Calculated properties

formula & space group & system & method & remark & substitution energy [eV] \\
\hline
AgPbAsS3 & P21/c & I substituting for S (3-fold site), 1 in 12 & r2SCAN+rVV10 & - & 0.63 \\
fluorite-type Sn2Pt & - & W substitutional on Sn, sublattice concentration 1/16 & hybrid DFT (HSE06) & doubtful: it includes the strain energy of another functional's geometry & 2.73 \\
Pb3S2Se & P4/mmm & Sn substitutional on Pb (next to 5 S and 1 Se), sublattice concentration 1/12 & PET-OMAD-S (machine-learned potential) & - & 0.17 \\
hafnium titanium aluminum carbide (Hf2Ti3Al2C3) & R-3m & Sc substitutional on Ti (3-fold site), sublattice concentration 1/12 & SG4 & doubtful: it includes the strain energy of another functional's geometry & 0.55 \\
Ti3Pd5 & P4/mmm & Na substituting for Ti (next to 10 Pd and 4 Ti), 1 in 12 & DFT (r2SCAN) & - & 2.60 \\
ordered Sn0.4Si0.6 & Cm & In substitutional on Sn (site 1 of 4), sublattice concentration 1/12 & DFT (r2SCAN) & - & 0.17 \\
Ta-Ir compound TaIr & Pmma & Sb substitutional on Ta (site 1 of 2), sublattice concentration 1/12 & optB88-vdW & doubtful: it includes the strain energy of another functional's geometry & 2.66 \\
HgCd4STe4 & R3m & Br substitutional on S, sublattice concentration 1/4 & optB88-vdW & - & -0.06 \\
gamma-Sr2GeSe4 & - & Cl substitutional on Se (3-fold site), sublattice concentration 1/16 & r2SCAN+rVV10 & - & -0.29 \\
V-Mn-Ru compound V2Mn3Ru3 & R3m & Ag substitutional on Ru (site 2 of 3), sublattice concentration 1/12 & DFT (r2SCAN) & doubtful & 1.78 \\
LiSbF6 & R-3 & Zn substitutional on Li, sublattice concentration 1/4 & PBEsol+D3(BJ) & doubtful: it includes the strain energy of another functional's geometry & 3.58 \\
Ba6IrPt2 & R-3 & Y substituting for Ba, 1 in 24 & DFT (r2SCAN) & - & -0.15 \\
Cr-Fe-Ni compound CrFeNi14 & P4/mmm & Au substitutional on Ni (site 1 of 5), sublattice concentration 1/28 & DFT (PBEsol) & - & 0.45 \\
Ti4CoSn & P4/mcc & In substituting for Sn, 1 in 4 & hybrid DFT (HSE06) & - & 0.50 \\
strontium indium oxide (SrIn2O4) & Fd-3m & H substitutional on O, sublattice concentration 1/16 & DFT (r2SCAN) & - & 4.86 \\
rock-salt HfN & Fm-3m & Sb substituting for Hf, 1 in 27 & vdW-DF-C09 & doubtful: it includes the strain energy of another functional's geometry & 7.59 \\